Calculated properties

Calculations on CaZn9Al2 (space group #141) with r2SCAN yield a bandwidth of hyperbolic dispersion of 0.00 eV and an average interband contribution to Im(ε) in the 800–2500 nm range of 72. Calculations on Mg2Pd3Cu (space group #164) with r2SCAN yield a bandwidth of hyperbolic dispersion of 0.00 eV and an average interband contribution to Im(ε) in the 800–2500 nm range of 37. With r2SCAN, we obtain for PdPt3As (space group #63) a bandwidth of hyperbolic dispersion of 0.00 eV and an average interband contribution to Im(ε) in the 800–2500 nm range of 42. With r2SCAN, we obtain for La3IrZn3 (space group #12) a bandwidth of hyperbolic dispersion of 0.00 eV and an average interband contribution to Im(ε) in the 800–2500 nm range of 42. With r2SCAN, we obtain for La2Pd4Ga5 (space group Fmmm) a bandwidth of hyperbolic dispersion of 0.00 eV and an average interband contribution to Im(ε) in the 800–2500 nm range of 39. With r2SCAN, we obtain for AgAuSn (space group #166) a bandwidth of hyperbolic dispersion of 0.00 eV and an average interband contribution to Im(ε) in the 800–2500 nm range of 39. Calculations on AuSnSb2 (space group Cmmm) with r2SCAN+rVV10 yield a bandwidth of hyperbolic dispersion of 0.00 eV and an average interband contribution to Im(ε) in the 800–2500 nm range of 67. Calculations on CaLaS2 (space group #123) with r2SCAN yield a bandwidth of hyperbolic dispersion of 0.00 eV and an average interband contribution to Im(ε) in the 800–2500 nm range of 0.44. With r2SCAN, we obtain for Mg8RuAu2 (space group #71) a bandwidth of hyperbolic dispersion of 0.00 eV and an average interband contribution to Im(ε) in the 800–2500 nm range of 38. Calculations on LaAg2Ga2 (space group #129) with r2SCAN yield a bandwidth of hyperbolic dispersion of 0.00 eV and an average interband contribution to Im(ε) in the 800–2500 nm range of 32. Calculations on Ca3CuZn3 (space group #12) with r2SCAN yield a bandwidth of hyperbolic dispersion of 0.00 eV and an average interband contribution to Im(ε) in the 800–2500 nm range of 38. Calculations on Tm2Au (space group #62) with r2SCAN yield a bandwidth of hyperbolic dispersion of 0.00 eV and an average interband contribution to Im(ε) in the 800–2500 nm range of 27. With r2SCAN, we obtain for YScAu2 (space group P4/mmm) a bandwidth of hyperbolic dispersion of 0.00 eV and an average interband contribution to Im(ε) in the 800–2500 nm range of 30. Calculations on La3B4 (space group #71) with r2SCAN yield a bandwidth of hyperbolic dispersion of 0.00 eV and an average interband contribution to Im(ε) in the 800–2500 nm range of 21. With r2SCAN, we obtain for Ba4PdCu3 (space group #25) a bandwidth of hyperbolic dispersion of 0.00 eV and an average interband contribution to Im(ε) in the 800–2500 nm range of 21. With r2SCAN, we obtain for La2Mg4RhCu (space group #38) a bandwidth of hyperbolic dispersion of 0.00 eV and an average interband contribution to Im(ε) in the 800–2500 nm range of 37. With r2SCAN, we obtain for La2PdPt3Zn4 (space group #115) a bandwidth of hyperbolic dispersion of 0.00 eV and an average interband contribution to Im(ε) in the 800–2500 nm range of 45. With r2SCAN, we obtain for CaPd2As2 (space group P4/mmm) a bandwidth of hyperbolic dispersion of 0.00 eV and an average interband contribution to Im(ε) in the 800–2500 nm range of 23. With r2SCAN, we obtain for MgRh2In2 (space group Imma) a bandwidth of hyperbolic dispersion of 0.00 eV and an average interband contribution to Im(ε) in the 800–2500 nm range of 23. Calculations on SrIr2SnSb (space group #129) with r2SCAN yield a bandwidth of hyperbolic dispersion of 0.00 eV and an average interband contribution to Im(ε) in the 800–2500 nm range of 36. With r2SCAN, we obtain for Cu4Zn3Ga2 (space group #166) a bandwidth of hyperbolic dispersion of 0.00 eV and an average interband contribution to Im(ε) in the 800–2500 nm range of 29. Calculations on MgRuGa2 (space group #63) with r2SCAN yield a bandwidth of hyperbolic dispersion of 0.00 eV and an average interband contribution to Im(ε) in the 800–2500 nm range of 35. With r2SCAN, we obtain for YPt2AlSi (space group #129) a bandwidth of hyperbolic dispersion of 0.00 eV and an average interband contribution to Im(ε) in the 800–2500 nm range of 34. With r2SCAN, we obtain for Ag3Al7 (space group #2) a bandwidth of hyperbolic dispersion of 0.00 eV and an average interband contribution to Im(ε) in the 800–2500 nm range of 59. Calculations on Ca3Cu6Sn5 (space group #71) with r2SCAN yield a bandwidth of hyperbolic dispersion of 0.00 eV and an average interband contribution to Im(ε) in the 800–2500 nm range of 33. With r2SCAN, we obtain for La12MgAl3 (space group #123) a bandwidth of hyperbolic dispersion of 0.00 eV and an average interband contribution to Im(ε) in the 800–2500 nm range of 43. With r2SCAN, we obtain for Sr2Ni3Si2 (space group #51) a bandwidth of hyperbolic dispersion of 0.00 eV and an average interband contribution to Im(ε) in the 800–2500 nm range of 30. Calculations on Mg9InBi2 (space group P4/mmm) with r2SCAN yield a bandwidth of hyperbolic dispersion of 0.00 eV and an average interband contribution to Im(ε) in the 800–2500 nm range of 43. Calculations on NiPd2As2 (space group #72) with r2SCAN yield a bandwidth of hyperbolic dispersion of 0.00 eV and an average interband contribution to Im(ε) in the 800–2500 nm range of 38. Calculations on BaAu3P (space group #63) with r2SCAN yield a bandwidth of hyperbolic dispersion of 0.00 eV and an average interband contribution to Im(ε) in the 800–2500 nm range of 29. With r2SCAN, we obtain for La2ScAg2 (space group #127) a bandwidth of hyperbolic dispersion of 0.00 eV and an average interband contribution to Im(ε) in the 800–2500 nm range of 48. Calculations on Sr3Zn4Ge2 (space group #12) with r2SCAN yield a bandwidth of hyperbolic dispersion of 0.00 eV and an average interband contribution to Im(ε) in the 800–2500 nm range of 17.